{"formula": "non-crystalline Si₂N₂O", "case": "reaction Si-N + NH3 → Si-NH2 + H-N of one molecule with one Si-N bond, at one 1.75 Å bond picked as typical, with the attacked Si bonded to 4 N, and the leaving N to 3 Si at angles of 90° and 151° to the bond", "xc": "transition-state theory on r²SCAN+rVV10", "remark": "not checked against measurements; a learned potential made the glass; other bonds change too; may be several orders of magnitude too high; the highest of 2 saddles; leaves out any barrier to the bond's final parting; no tunnelling or back reaction", "log10 of the rate per bond in s⁻¹ (in equilibrium with the gas at 1 bar, 25 °C)": -45.7}
{"formula": "non-crystalline InGaZnO₄", "case": "reaction Ga-O + H2 → Ga-H + H-O of one molecule with one Ga-O bond, at one 1.89 Å bond picked for a low transition state, with the attacked Ga bonded to 5 O, and the leaving O to 2 Ga and 1 Zn at angles of 96° and 149° to the bond", "xc": "transition-state theory on r²SCAN+rVV10", "remark": "not checked against measurements; a learned potential made the glass; other bonds change too; the search is unsure in glasses with a metal; reducing the cations instead may be far more favourable; the attacked bond doesn't fully break; no tunnelling or back reaction", "log10 of the rate per bond in s⁻¹ (in equilibrium with the gas at 1 bar, 400 °C)": -1.4, "log10 of the rate per bond in s⁻¹ (in equilibrium with the gas at 1 bar, 900 °C)": 2.0}
{"formula": "non-crystalline ZrO₂", "case": "reaction Zr-O + NH3 → Zr-NH2 + H-O of one molecule with one Zr-O bond, at one 2.02 Å bond picked as typical, with the attacked Zr bonded to 7 O, and the leaving O to 3 Zr at angles of 107° and 145° to the bond", "xc": "transition-state theory on r²SCAN+rVV10", "remark": "not checked against measurements; a learned potential made the glass; other bonds change too; may be several orders of magnitude too high; the search is unsure in glasses with a metal; rough, as the saddle's unstable mode wasn't resolved; the attacked bond doesn't fully break; no tunnelling or back reaction", "log10 of the rate per bond in s⁻¹ (in equilibrium with the gas at 1 bar, 25 °C)": -45.7}
{"formula": "non-crystalline LaAlO₃", "case": "reaction La-O + NH3 → La-NH2 + H-O of one molecule with one La-O bond, at one 2.37 Å bond picked for a low product, with the attacked La bonded to 6 O, and the leaving O to 4 La at angles of 96°, 115° and 138° to the bond", "xc": "transition-state theory on r²SCAN+rVV10", "remark": "not checked against measurements; a learned potential made the glass; other bonds change too; may be several orders of magnitude too high; the search is unsure in glasses with a metal; the attacked bond doesn't fully break; no tunnelling or back reaction", "log10 of the rate per bond in s⁻¹ (in equilibrium with the gas at 1 bar, 25 °C)": -15.0}
{"formula": "non-crystalline Al₂SiO₅", "case": "reaction Si-O + H2O → Si-OH + H-O of one molecule with one Si-O bond, at one 1.66 Å bond picked as typical, with the attacked Si bonded to 4 O, and the leaving O to 1 Si and 2 Al at angles of 106° and 116° to the bond", "xc": "transition-state theory on r²SCAN+rVV10", "remark": "not checked against measurements; a learned potential made the glass; other bonds change too; may be several orders of magnitude too high; the search is unsure in glasses with a metal; the highest of 2 saddles; rough, as the saddle's unstable mode wasn't resolved; the attacked bond doesn't fully break; a higher saddle may lie on the way; no tunnelling or back reaction", "log10 of the rate per bond in s⁻¹ (in equilibrium with the gas at 1 bar, 25 °C)": -22.5}
{"formula": "amorphous SiOCN containing 11 atomic percent hydrogen (modeled as Si₄₀O₄₀N₁₈C₁₀H₁₄)", "case": "reaction Si-O + NH3 → Si-NH2 + H-O of one molecule with one Si-O bond, at one 1.68 Å bond picked for a low transition state, with the attacked Si bonded to 2 O, 1 N and 1 C, and the leaving O to 2 Si at an angle of 153° to the bond", "xc": "transition-state theory on r²SCAN+rVV10", "remark": "not checked against measurements; the glass is a bond-switching model; other bonds change too; the highest of 2 saddles; no tunnelling or back reaction", "log10 of the rate per bond in s⁻¹ (in equilibrium with the gas at 1 bar, 400 °C)": 0.5, "log10 of the rate per bond in s⁻¹ (in equilibrium with the gas at 1 bar, 900 °C)": 2.6}
{"formula": "non-crystalline CaMgSi₂O₆", "case": "reaction Si-O + H2O → Si-OH + H-O of one molecule with one Si-O bond, at one 1.7 Å bond picked for a low transition state, with the attacked Si bonded to 5 O, and the leaving O to 2 Si at an angle of 126° to the bond", "xc": "transition-state theory on r²SCAN+rVV10", "remark": "not checked against measurements; a learned potential made the glass; other bonds change too; the search is unsure in glasses with a metal; no tunnelling or back reaction", "log10 of the rate per bond in s⁻¹ (in equilibrium with the gas at 1 bar, 400 °C)": 6.2, "log10 of the rate per bond in s⁻¹ (in equilibrium with the gas at 1 bar, 900 °C)": 5.5}
{"formula": "amorphous SiBCN containing 8 atomic percent hydrogen (modeled as Si₂₈B₂₄N₅₄C₈H₁₀)", "case": "reaction B-C + NH3 → B-NH2 + H-C of one molecule with one B-C bond, at one 1.62 Å bond picked as typical, with the attacked B bonded to 2 N and 1 C, and the leaving C to 3 B and 1 Si at angles of 104°, 113° and 133° to the bond", "xc": "transition-state theory on r²SCAN+rVV10", "remark": "not checked against measurements; the glass is a bond-switching model; other bonds change too; this glass's gap and easiest reactions may be those of defects; no tunnelling or back reaction", "log10 of the rate per bond in s⁻¹ (in equilibrium with the gas at 1 bar, 400 °C)": -10.6, "log10 of the rate per bond in s⁻¹ (in equilibrium with the gas at 1 bar, 900 °C)": -4.0}
{"formula": "a-Si:H with 10 at.% H (H₁₂Si₁₀₈ model)", "case": "reaction Si-Si + NH3 → Si-NH2 + H-Si of one molecule with one Si-Si bond, at one 2.36 Å bond picked as typical, with the attacked Si bonded to 4 Si, and the leaving Si to 4 Si at angles of 88°, 102° and 111° to the bond", "xc": "transition-state theory on r²SCAN+rVV10", "remark": "not checked against measurements; a learned potential made the glass; other bonds change too; some cells of the glass have a lower form; a higher saddle may lie on the way; no tunnelling or back reaction", "log10 of the rate per bond in s⁻¹ (in equilibrium with the gas at 1 bar, 400 °C)": -19.1, "log10 of the rate per bond in s⁻¹ (in equilibrium with the gas at 1 bar, 900 °C)": -8.6}
{"formula": "amorphous TiSi2O6", "case": "reaction Ti-O + H2O → Ti-OH + H-O of one molecule with one Ti-O bond, at one 1.79 Å bond picked as typical, with the attacked Ti bonded to 4 O, and the leaving O to 1 Si and 1 Ti at an angle of 165° to the bond", "xc": "transition-state theory on r²SCAN+rVV10", "remark": "not checked against measurements; a learned potential made the glass; other bonds change too; the search is unsure in glasses with a metal; the attacked bond doesn't fully break; counted from a lower form of the glass; no tunnelling or back reaction", "log10 of the rate per bond in s⁻¹ (in equilibrium with the gas at 1 bar, 400 °C)": 1.5, "log10 of the rate per bond in s⁻¹ (in equilibrium with the gas at 1 bar, 900 °C)": 3.0}
{"formula": "amorphous Al2O3", "case": "reaction Al-O + H2O → Al-OH + H-O of one molecule with one Al-O bond, at one 1.72 Å bond picked for a low transition state, with the attacked Al bonded to 4 O, and the leaving O to 3 Al at angles of 127° and 148° to the bond", "xc": "transition-state theory on r²SCAN+rVV10", "remark": "not checked against measurements; a learned potential made the glass; other bonds change too; the search is unsure in glasses with a metal; the attacked bond doesn't fully break; includes a lasting rearrangement of the glass; a higher saddle may lie on the way; no tunnelling or back reaction", "log10 of the rate per bond in s⁻¹ (in equilibrium with the gas at 1 bar, 400 °C)": 7.3, "log10 of the rate per bond in s⁻¹ (in equilibrium with the gas at 1 bar, 900 °C)": 6.2}
{"formula": "amorphous Si₄₄O₆₆ (SiOₓ, x = 1.5)", "case": "reaction Si-Si + NH3 → Si-NH2 + H-Si of one molecule with one Si-Si bond, at one 2.34 Å bond picked as typical, with the attacked Si bonded to 2 O and 2 Si, and the leaving Si to 4 Si at angles of 96°, 97° and 104° to the bond", "xc": "transition-state theory on r²SCAN+rVV10", "remark": "not checked against measurements; the glass is a bond-switching model; other bonds change too; may be several orders of magnitude too high; the highest of 2 saddles; no tunnelling or back reaction", "log10 of the rate per bond in s⁻¹ (in equilibrium with the gas at 1 bar, 25 °C)": -41.2}
{"formula": "amorphous hydrogenated silicon carbonitride (a-SiCN:H) containing 39 at.% hydrogen (Si₃₆N₂₂C₂₈H₅₄ model)", "case": "reaction Si-N + HCl → Si-Cl + H-N of one molecule with one Si-N bond, at one 1.77 Å bond picked as typical, with the attacked Si bonded to 3 N and 1 C, and the leaving N to 3 Si at angles of 118° and 122° to the bond", "xc": "transition-state theory on r²SCAN+rVV10", "remark": "not checked against measurements; the glass is a bond-switching model; the highest of 2 saddles; rough, as the saddle's unstable mode wasn't resolved; no tunnelling or back reaction", "log10 of the rate per bond in s⁻¹ (in equilibrium with the gas at 1 bar, 400 °C)": 1.8, "log10 of the rate per bond in s⁻¹ (in equilibrium with the gas at 1 bar, 900 °C)": 3.3}
{"formula": "borophosphosilicate glass with three B and two P to 14 Si (modelled as Si28B6P4O75)", "case": "reaction P-O + NH3 → P-NH2 + H-O of one molecule with one P-O bond, at one 1.56 Å bond picked for a low transition state, with the attacked P bonded to 4 O, and the leaving O to 1 B and 1 P at an angle of 110° to the bond", "xc": "transition-state theory on r²SCAN+rVV10", "remark": "not checked against measurements; the glass is a bond-switching model; other bonds change too; the highest of 2 saddles; includes a lasting rearrangement of the glass; no tunnelling or back reaction", "log10 of the rate per bond in s⁻¹ (in equilibrium with the gas at 1 bar, 400 °C)": -1.9, "log10 of the rate per bond in s⁻¹ (in equilibrium with the gas at 1 bar, 900 °C)": 1.4}
{"formula": "non-crystalline Al₃O₃N", "case": "reaction Al-O + H2O → Al-OH + H-O of one molecule with one Al-O bond, at one 1.85 Å bond picked for a low transition state, with the attacked Al bonded to 4 O and 1 N, and the leaving O to 3 Al at angles of 132° and 139° to the bond", "xc": "transition-state theory on r²SCAN+rVV10", "remark": "not checked against measurements; a learned potential made the glass; other bonds change too; the search is unsure in glasses with a metal; rough, as the saddle's unstable mode wasn't resolved; a higher saddle may lie on the way; no tunnelling or back reaction", "log10 of the rate per bond in s⁻¹ (in equilibrium with the gas at 1 bar, 400 °C)": 3.9, "log10 of the rate per bond in s⁻¹ (in equilibrium with the gas at 1 bar, 900 °C)": 4.2}
{"formula": "amorphous hydrogenated silicon carbonitride (a-SiCN:H) containing 21 at.% hydrogen (Si₄₆N₃₂C₂₆H₂₈ model)", "case": "reaction Si-C + H2O → Si-OH + H-C of one molecule with one Si-C bond, at one 1.9 Å bond picked as typical, with the attacked Si bonded to 2 N and 2 C, and the leaving C to 2 H and 2 Si at angles of 107°, 110° and 112° to the bond", "xc": "transition-state theory on r²SCAN+rVV10", "remark": "not checked against measurements; the glass is a bond-switching model; other bonds change too; this glass's gap and easiest reactions may be those of defects; no tunnelling or back reaction", "log10 of the rate per bond in s⁻¹ (in equilibrium with the gas at 1 bar, 400 °C)": -12.8, "log10 of the rate per bond in s⁻¹ (in equilibrium with the gas at 1 bar, 900 °C)": -5.3}
{"formula": "non-crystalline MgSiO₃", "case": "reaction Mg-O + H2O → Mg-OH + H-O of one molecule with one Mg-O bond, at one 3.04 Å bond picked as typical, with the attacked Mg bonded to 5 O, and the leaving O to 2 Si at angles of 77° and 149° to the bond", "xc": "transition-state theory on r²SCAN+rVV10", "remark": "not checked against measurements; a learned potential made the glass; other bonds change too; may be several orders of magnitude too high; the search is unsure in glasses with a metal; the attacked bond doesn't fully break; counted from a lower form of the glass; no tunnelling or back reaction", "log10 of the rate per bond in s⁻¹ (in equilibrium with the gas at 1 bar, 25 °C)": -17.3}
{"formula": "non-crystalline Zr₂Al₂O₇", "case": "reaction Al-O + NH3 → Al-NH2 + H-O of one molecule with one Al-O bond, at one 1.78 Å bond picked as typical, with the attacked Al bonded to 5 O, and the leaving O to 2 Al and 1 Zr at angles of 95° and 136° to the bond", "xc": "transition-state theory on r²SCAN+rVV10", "remark": "not checked against measurements; a learned potential made the glass; other bonds change too; the search is unsure in glasses with a metal; the attacked bond doesn't fully break; includes a lasting rearrangement of the glass; no tunnelling or back reaction", "log10 of the rate per bond in s⁻¹ (in equilibrium with the gas at 1 bar, 400 °C)": -15.7, "log10 of the rate per bond in s⁻¹ (in equilibrium with the gas at 1 bar, 900 °C)": -7.1}
{"formula": "a-SiN:H with 20 at.% H (Si₄₄N₆₂H₂₆ model)", "case": "reaction Si-N + CH3OH → Si-OCH3 + H-N of one molecule with one Si-N bond, at one 1.79 Å bond picked for a low transition state, with the attacked Si bonded to 1 H and 3 N, and the leaving N to 1 H and 2 Si at angles of 119° and 126° to the bond", "xc": "transition-state theory on r²SCAN+rVV10", "remark": "not checked against measurements; the glass is a bond-switching model; may be several orders of magnitude too high; includes a lasting rearrangement of the glass; no tunnelling or back reaction", "log10 of the rate per bond in s⁻¹ (in equilibrium with the gas at 1 bar, 25 °C)": 1.8}
{"formula": "non-crystalline MgAl₂O₄", "case": "reaction Al-O + H2O → Al-OH + H-O of one molecule with one Al-O bond, at one 1.78 Å bond picked as typical, with the attacked Al bonded to 4 O, and the leaving O to 3 Al at angles of 112° and 117° to the bond", "xc": "transition-state theory on r²SCAN+rVV10", "remark": "not checked against measurements; a learned potential made the glass; other bonds change too; the search is unsure in glasses with a metal; rough, as the saddle's unstable mode wasn't resolved; the attacked bond doesn't fully break; a higher saddle may lie on the way; no tunnelling or back reaction", "log10 of the rate per bond in s⁻¹ (in equilibrium with the gas at 1 bar, 400 °C)": -6.2, "log10 of the rate per bond in s⁻¹ (in equilibrium with the gas at 1 bar, 900 °C)": -1.6}
{"formula": "densified amorphous SiO2", "case": "reaction Si-O + H2O → Si-OH + H-O of one molecule with one Si-O bond, at one 1.62 Å bond picked as typical, with the attacked Si bonded to 4 O, and the leaving O to 2 Si at an angle of 137° to the bond", "xc": "transition-state theory on r²SCAN+rVV10", "remark": "not checked against measurements; the glass is a bond-switching model; other bonds change too; may be several orders of magnitude too high; rough, as the saddle's unstable mode wasn't resolved; the attacked bond doesn't fully break; no tunnelling or back reaction", "log10 of the rate per bond in s⁻¹ (in equilibrium with the gas at 1 bar, 25 °C)": -22.7}
{"formula": "non-crystalline TiO₂", "case": "reaction Ti-O + NH3 → Ti-NH2 + H-O of one molecule with one Ti-O bond, at one 1.92 Å bond picked for a low transition state, with the attacked Ti bonded to 5 O, and the leaving O to 3 Ti at angles of 105° and 114° to the bond", "xc": "transition-state theory on r²SCAN+rVV10", "remark": "not checked against measurements; a learned potential made the glass; other bonds change too; may be several orders of magnitude too high; the search is unsure in glasses with a metal; the attacked bond doesn't fully break; no tunnelling or back reaction", "log10 of the rate per bond in s⁻¹ (in equilibrium with the gas at 1 bar, 25 °C)": -5.5}
{"formula": "amorphous SiO2 with one OH group to six Si (modelled as Si36O75H6)", "case": "reaction Si-O + HCl → Si-Cl + H-O of one molecule with one Si-O bond, at one 1.64 Å bond picked as typical, with the attacked Si bonded to 4 O, and the leaving O to 2 Si at an angle of 132° to the bond", "xc": "transition-state theory on r²SCAN+rVV10", "remark": "not checked against measurements; the glass is a bond-switching model; may be several orders of magnitude too high; the highest of 2 saddles; includes a lasting rearrangement of the glass; no tunnelling or back reaction", "log10 of the rate per bond in s⁻¹ (in equilibrium with the gas at 1 bar, 25 °C)": -22.5}
{"formula": "non-crystalline Na₂Si₂O₅", "case": "reaction Si-O + H2O → Si-OH + H-O of one molecule with one Si-O bond, at one 1.57 Å bond picked for a low transition state, with the attacked Si bonded to 4 O, and the leaving O to 1 Si and 3 Na at angles of 92°, 100° and 147° to the bond", "xc": "transition-state theory on r²SCAN+rVV10", "remark": "not checked against measurements; a learned potential made the glass; other bonds change too; may be several orders of magnitude too high; the search is unsure in glasses with a metal; the attacked bond doesn't fully break; no tunnelling or back reaction", "log10 of the rate per bond in s⁻¹ (in equilibrium with the gas at 1 bar, 25 °C)": 2.7}